DFT results

According to r2SCAN+rVV10, C₁₂H₂₃PSe (space group P1̄) has an energy above hull (E_hull) of 41 meV atom⁻¹, a cohesive energy per atom of 4.28 eV atom⁻¹ and a calculated density of 1.49 g/cm3. At the r2SCAN+U+rVV10 level, Cs2NiAuO4 (space group Fdd2) shows a density-of-states mass of conduction electrons of 17 m_0, an effective density of states in the conduction band at room temperature of 1.8e+21 per cm³, an energy separation to the next conduction band of the same spin of 0.00 eV, a hole mass of 2.5 m_0, a m_dh* of 3.2 m_0 and a valence band effective density of states N_v at room temperature of 1.4e+20 per cm³.